Simulation summary

- dissociation of adsorbed SiH$_{2}$I$_{2}$ into adsorbed SiH$_{2}$I and I on the Cl-covered, Si-terminated NiSi$_{2}$(111) surface (8.7 Cl nm⁻²), in-plane cell area 1.15 nm²: RPBE//rev-vdW-DF2 (remark: the barrier may be too high, as the path starts above the reactants' lowest state; the surface itself rearranges; the layer rearranges into a higher form than its reference, and a lower one may exist; it binds differently on the clean surface) transition-state energy relative to that on the clean surface, both referenced to the gas phase 3.47 eV
- reaction Ti(N(CH3)2)2Cl2* → Ti(CH3NCH2)(N(CH3)2)Cl2* + H* on Si-terminated C54-TiSi2(111) precovered with 13.9 H per nm², in-plane cell area 1.36 nm²: optB88-vdW//rev-vdW-DF2 (remark: the same calculation in rev-vdW-DF2 missed its lab check on clean surfaces' barriers; the surface itself rearranges; may include a further rebuilding of the surface; it binds differently on the clean surface) transition-state energy relative to that on the clean surface, both referenced to the gas phase 1.01 eV